Simulation summary

Formula	System	Method	Remark	Core-level Si 2p3/2 binding energy (from the vacuum level of the adsorbate-free surface, calibrated to one measured line) [eV]	Core-level Si 2p3/2 binding-energy shift (relative to the substrate's own line) [eV]	Initial-state part of the Si 2p3/2 shift (relative to the substrate's own line) [eV]	Final-state (screening) part of the Si 2p3/2 shift (relative to the substrate's own line) [eV]
hydrogen-passivated Si(100)-2×1 surface with a single H on every dimer atom	surface Si atom (bonded to 3 Si, and to S of the adsorbate; 2.8 Å below the adsorbate-free surface's top heavy atom; one of 2 alike) beside reacted SF4 (split into F2S (on Si) and 2 × F (on Si)), adsorbate coverage of 0.85 per nm²	r2SCAN ΔSCF on r2SCAN+rVV10 geometries	its lab check passed, but had no case like this; other products may be lower	104.52	0.67	0.58	0.09